First-principles data

crystal; symmetry; functional; remark; Pugh's ductility index (B/G); longitudinal speed of sound [km/s]; speed of sound (transverse waves) [km/s]; average speed of sound [km/s]; Debye temperature T_D [K]; minimum phonon thermal conductivity [W/m-K]
Y4Ni3MnO12; P-1; r²SCAN+U; -; 2.12; 7.22; 3.88; 4.34; 585; 1.7
HfSnF6; Fm-3m; r²SCAN; -; 3.85; 4.29; 1.88; 2.13; 228; 0.58
WFeB; Pnma; r²SCAN; metallic, and in good metals electrons carry most of the heat; 1.62; 6.27; 3.65; 4.05; 552; 1.6
Dy6FeTe2; P-62m; r²SCAN+rVV10; metallic, and in good metals electrons carry most of the heat; 1.72; 3.48; 1.99; 2.21; 222; 0.47
La4AsSe3; I4/mmm; r²SCAN+rVV10; metallic, and in good metals electrons carry most of the heat; 1.88; 4.50; 2.51; 2.80; 273; 0.57
Ba3ScTi2O9; P-3m1; r²SCAN; metallic, and in good metals electrons carry most of the heat; 1.70; 6.83; 3.92; 4.35; 546; 1.4
CaLaCuTe2Se; Cmcm; r²SCAN+rVV10; -; 2.09; 3.70; 2.00; 2.23; 219; 0.47
Mg2Co5SiB2; P4/mbm; r²SCAN; metallic, and in good metals electrons carry most of the heat; 1.57; 7.75; 4.55; 5.04; 693; 2.0
NaAl(PO4)F; C2/c; r²SCAN; -; 1.57; 8.15; 4.79; 5.31; 727; 2.1
Ca2PtAlO6; P21/c; r²SCAN; metallic, and in good metals electrons carry most of the heat; 2.16; 7.06; 3.77; 4.22; 568; 1.7
HgCd2Se2S; Cmc21; r²SCAN+rVV10; -; 4.05; 3.47; 1.49; 1.69; 167; 0.39
Ag2ScAlO4; P-3m1; r²SCAN; -; 3.28; 5.99; 2.79; 3.14; 404; 1.2
MgCoF6; P-31c; r²SCAN+U; -; 1.30; 5.23; 3.22; 3.56; 477; 1.3
C28H22Ag2Cl2O8; P-1; r²SCAN+rVV10; -; 3.29; 3.31; 1.54; 1.73; 240; 0.77
Bi5Ru2O12; C2/m; r²SCAN; -; 2.67; 4.51; 2.25; 2.53; 309; 0.85
K3AsS4; Pnma; r²SCAN+rVV10; -; 1.81; 3.85; 2.17; 2.42; 238; 0.50
calcite-type VBO3; -; r²SCAN+U; -; 2.12; 9.07; 4.88; 5.45; 780; 2.4
WOF3; P212121; r²SCAN+U; -; 1.39; 3.34; 2.02; 2.24; 283; 0.74
Ba4Ir2Ga3; C2/m; r²SCAN; metallic, and in good metals electrons carry most of the heat; 2.13; 2.89; 1.55; 1.73; 167; 0.35
LiSr2InGe2; Pnma; r²SCAN; -; 1.24; 4.26; 2.66; 2.93; 297; 0.62
LaPt2Sn2; P21/m; r²SCAN; metallic, and in good metals electrons carry most of the heat; 5.15; 3.62; 1.42; 1.61; 169; 0.45
KGaH3BP2O10; C2/c; r²SCAN; -; 1.54; 6.39; 3.77; 4.17; 572; 1.6
MgRuSn; I4mm; r²SCAN; -; 1.46; 5.30; 3.17; 3.51; 405; 0.98
ErMn6Ge6; P6/mmm; r²SCAN; metallic, and in good metals electrons carry most of the heat; 1.38; 5.67; 3.44; 3.80; 465; 1.2